Simulation summary

According to r2SCAN+rVV10, the etch step (*Ge)2(*GeH)Ge(SH) + HBr(g) → (*Ge)2GeBr(SH) + *GeH2 (HBr breaking the Ge-Ge dimer bond) on one-SH-one-H-per-dimer Ge(100)-(2×1) with all SH on the same side of the row (at a site where one Ge atom starts bonded to S at 2.26, Ge at 2.45, Ge at 2.46, Ge at 2.50 Å, 1.28 nm² cell) has a Ge-Br distance at the transition state (a bond that the reaction forms) of 3.43 Å, a Ge-H distance at the transition state (a bond that the reaction forms) of 1.81 Å, a Br-H distance at the transition state (a bond that the reaction breaks) of 2.02 Å, a Ge-Ge distance at the transition state (a bond that the reaction breaks) of 3.06 Å and a lower bound on the transition state's imaginary frequency of 594 cm-1.